{"compound": "a-Hf0.81Ba0.14Al0.05O1.451N0.256", "method": "r2SCAN", "remark": "a learned potential made the glass", "ε(0)": 18.6}
{"compound": "a-(SnO2)0.634(SiO2)0.273(In2O3)0.06(Ga2O3)0.033", "method": "r2SCAN", "remark": "a learned potential made the glass", "ε(0)": 11.2}
{"compound": "amorphous Si66Ca34 oxynitride with 59% N", "method": "r2SCAN", "remark": "a learned potential made the glass", "ε(0)": 9.87}
{"compound": "a-(HfO2)0.852(La2O3)0.093(MgO)0.055", "method": "r2SCAN", "remark": "a learned potential made the glass", "ε(0)": 20.1}